Calculated properties

[r2SCAN] BaEr2ZnO5 (space group Pnma): hole mass (along b) = 0.58 m_e, hole mass (along a) = 0.97 m_e, hole mass (along c) = 12 m_e
[r2SCAN] Na3UNp2S6 (space group C2/m): hole mass (along a) = 1.5 m_e, hole mass (along b) = 29 m_e
[r2SCAN+U] MnV2O5 (space group Cmcm): hole mass (along c) = 5.1 m_e, hole mass (along b) = 5.5 m_e, hole mass (along a) = 6.8 m_e
[r2SCAN] MgGa2SnN4 (space group I-42m): hole mass (in the ab plane) = 1.1 m_e, hole mass (along c) = 1.2 m_e
[r2SCAN] SrCaMgSi2O7 (space group P21): hole mass (along a) = 1.7 m_e, hole mass (along b) = 35 m_e, hole mass (normal to the ab plane) = 42 m_e
[r2SCAN] CaSF (space group I4/mmm): hole mass (in the ab plane) = 0.99 m_e, hole mass (along c) = 26 m_e
[r2SCAN] Rb4AmF10 (space group C2/m): hole mass (at 2° from the normal to the ab plane) = 17 m_e, hole mass (along b) = 45 m_e
[r2SCAN] Nb3O7F (space group Cmmm): hole mass (along c) = 1.5 m_e, hole mass (along a) = 1.8 m_e
[r2SCAN+U] CuFeF5 (space group P-1): hole mass (at 11° from the normal to the bc plane) = 7.3 m_e, hole mass (at 12° from [011]) = 31 m_e
[r2SCAN+rVV10] C18H14BrNO2 (space group P-1): hole mass (at 10° from [111]) = 6.7 m_e, hole mass (at 29° from [10−1]) = 7.6 m_e
[r2SCAN] ZnInAlO4 (space group Cmcm): hole mass (along a) = 0.86 m_e, hole mass (along c) = 3.6 m_e, hole mass (along b) = 6.5 m_e
[r2SCAN+rVV10] BN2H7 (space group Pbcn): hole mass (along a) = 4.1 m_e, hole mass (along c) = 8.6 m_e, hole mass (along b) = 8.9 m_e
[r2SCAN+rVV10] C36H20N10O10Pb2 (space group P-1): hole mass (at 3° from a) = 4.6 m_e, hole mass (at 4° from b) = 16 m_e
[r2SCAN+rVV10] AlSbO3 (space group P212121): hole mass (along b) = 3.1 m_e, hole mass (along c) = 4.6 m_e, hole mass (along a) = 19 m_e
[r2SCAN+rVV10] ZrS2 (space group R-3m): hole mass (in the ab plane) = 2.5 m_e, hole mass (along c) = 0.39 m_e
[r2SCAN+U+rVV10] FeNpBr6 (space group P-31m): hole mass (in the ab plane) = 6.9 m_e, hole mass (along c) = 3.8 m_e
[r2SCAN+rVV10] C11H12ClFN2O2 (space group P-1): hole mass (at 12° from [1−10]) = 3.0 m_e, hole mass (at 17° from [10−1]) = 15 m_e
[r2SCAN+U] GaCrF6 (space group R-3): hole mass (in the ab plane) = 7.5 m_e, hole mass (along c) = 5.4 m_e
[r2SCAN] Mg3PtH6 (space group Cmc21): hole mass (along a) = 0.37 m_e, hole mass (along b) = 1.2 m_e, hole mass (along c) = 2.4 m_e
[r2SCAN+rVV10] SrCuPuSe3 (space group Cmcm): hole mass (along c) = 0.51 m_e, hole mass (along a) = 1.0 m_e, hole mass (along b) = 4.2 m_e
[r2SCAN+U] MgMn4O4F6 (space group P1): hole mass (at 19° from a) = 10 m_e, hole mass (at 19° from the normal to the ab plane) = 17 m_e, hole mass (at 21° from the normal to the ac plane) = 27 m_e
[r2SCAN] kesterite Ag2ZnSiSe4: hole mass (in the ab plane) = 1.0 m_e, hole mass (along c) = 1.4 m_e
[r2SCAN+U+rVV10] NaPbMnCl6 (space group C2): hole mass (at 14° from [10−1]) = 0.67 m_e, hole mass (along b) = 0.99 m_e, hole mass (at 20° from [101]) = 1.9 m_e
[r2SCAN+rVV10] Cs5Rb3Br8 (space group R-3m): hole mass (in the ab plane) = 2.7 m_e, hole mass (along c) = 2.6 m_e